Compound, Case, Method, "Average lateral stress at the peak of the normal stress, tension taken as positive [GPa]", Boundary shear stress at the highest normal stress [GPa]
Σ3 (111)[1-10] symmetric tilt grain boundary in CsCl-type RhAl, "bicrystal model of 28 sites under tension normal to the boundary plane, in-plane strain held at zero, 0 K, min. width 4.2 Å, boundary-to-boundary distance 12 Å, 450 eV basis cutoff", DFT (r2SCAN), 12.2, 0.0
N_i at the Σ5 (310)[001] STGB in fcc Cu, "GB area per N atom 0.20 nm², pulled perpendicular to the GB at 0 K with Poisson contraction suppressed, GBs spaced 12 Å apart in a 40-site bicrystal of minimum transverse size 3.6 Å", DFT (r2SCAN), 8.6, 0.0